First-principles data

AgAuBaGe₂ (I4̄m2), (100) face, 9.1-Å-thick slab / DFT (r2SCAN) / mean distance to the nearest neighbour: 2.743 Å / distance between the film's outermost nuclei: 7.241 Å / shortest distance between two atoms: 2.486 Å
Ge₄S₂SeTe (R3m), (112̄0) face, 7.8-Å-thick slab / hybrid DFT (HSE06) / mean distance to the nearest neighbour: 2.481 Å / distance between the film's outermost nuclei: 6.316 Å / shortest distance between two atoms: 2.306 Å
SrAu4CuGa2 (R-3m), (10-10) surface, 6.3 Å film / DFT (r2SCAN) / mean distance to the nearest neighbour: 2.639 Å / distance between the film's outermost nuclei: 5.827 Å / shortest distance between two atoms: 2.504 Å
Au₃Pd₂Sn₂ (C2/m), (010) face, 5.2-Å-thick slab / DFT (PBEsol) / mean distance to the nearest neighbour: 2.728 Å / distance between the film's outermost nuclei: 3.440 Å / shortest distance between two atoms: 2.670 Å